According to DFT-r2SCAN, Zr<sub>3</sub>Ti<sub>2</sub>MoN in Fd-3m has a density of 6.68 g/cc, an E<sub>compound</sub> − E<sub>competing</sub> phases of 39 meV atom⁻¹, a cohesive energy E<sub>c</sub> of 5.89 eV atom⁻¹ and a D(E<sub>F</sub>) of 0.90 per eV per atom.

At the DFT-r2SCAN level, boron oxide (B<sub>2</sub>O<sub>3</sub>) in Cc (temperature: 300) shows a lattice thermal conductivity along the most conductive direction at 300 K (BTE, r2SCAN) of 109.78 W/m-K, an average LTC at 300 K excluding isotope scattering, from r2SCAN Boltzmann transport calculations of 94.07 W/m-K, a Γ<sub>4ph</sub>/Γ<sub>total</sub> of heat-carrying phonons at 300 K (r2SCAN, BTE) of 1.1 %, a Λ at κ<sub>cum</sub>/κ<sub>L</sub> = 0.5 (r2SCAN phonon BTE, 300 K) of 130.3 nm, a κ<sub>lat</sub> along the a axis at 300 K from the phonon Boltzmann equation in r2SCAN of 95.88 W/m-K and a b-axis lattice thermal conductivity at 300 K from the Boltzmann transport equation with r2SCAN of 87.99 W/m-K. As measured, B2O3 (amorphous) has a thermal conductivity of 0.58 W/(m K) (300 K).

At the DFT-r2SCAN level, the (011) HfSnO<sub>4</sub> surface in P2<sub>1</sub>/c shows a surface energy σ of 1.55 J m-2.

At the Boltzmann equation in r²SCAN+U level, Ni<sub>2</sub>Al<sub>2</sub>Ge<sub>2</sub>O<sub>9</sub> in P-3c1 (temperature: 300) shows a mean relative phonon linewidth at 300 K (BTE, r2SCAN+U) of 1.12 % and a relative contribution of phonon coherences to the lattice thermal conductivity at 300 K (BTE, r2SCAN+U) of 4.19 %.

At the DFT-r2SCAN level, La<sub>2</sub>Y in Cmcm shows a maximum local magnetic moment of 0.10 μB, a spontaneous magnetization of 0.00 T, a magnitude of the spin polarization at the Fermi level of 0.00 % and a FM stabilisation energy against the most favourable competing order of -6 meV per magnetic atom.

At the DFT-r2SCAN level, Na<sub>4</sub>Li<sub>8</sub>Sn<sub>3</sub>Sb in I4/mmm shows a cell volume per atom of 20.3 Å³/atom.

According to r²SCAN, with independent particles, ThNb<sub>3</sub>O<sub>6</sub> in P6<sub>3</sub>22 has a 365 nm k value of the film of 1.83 and an index of refraction of the film at 365 nm of 2.99.

At the r²SCAN+rVV10 level, the (001) RbLiHgTe<sub>2</sub> surface in Pnma shows a surface energy σ of 0.30 J m-2.

At the DFT-r2SCAN level, the (100) CsGaOF<sub>2</sub> surface in Pbcm shows a surface energy σ of 0.24 J m-2.

At the spin-polarised G₀W₀@r²SCAN (with PBEsol+U's spin-orbit coupling added) level, vanadium monoxide (VO) in Pmmn (start: r²SCAN) shows a G0W0 quasiparticle band gap including spin-orbit coupling (r2SCAN starting point) of 2.39 eV, a CBM spin splitting (G0W0+SOC, r²SCAN starting point) of 0.00 eV and a position of the lowest empty d state relative to the CBM from r²SCAN-based G₀W₀ with spin-orbit coupling of 0.00 eV.

According to r²SCAN, from the optical spectrum, Li<sub>3</sub>MgHf<sub>8</sub>Zr<sub>4</sub>N<sub>16</sub> in Fmm2 has a Drude plasma frequency of 4.25 eV.

At the DFT-r2SCAN level, rhenium tribromide (ReBr<sub>3</sub>) in R-3m shows a density of 5.48 g/cc, an E<sub>compound</sub> − E<sub>competing</sub> phases of -119 meV atom⁻¹ and a cohesive energy E<sub>c</sub> of 3.32 eV atom⁻¹. Experimentally, ReBr3 (phase not stated) has a density of 6.1 g/cm³ and a cohesive energy of 3.33 eV per atom (heats of formation).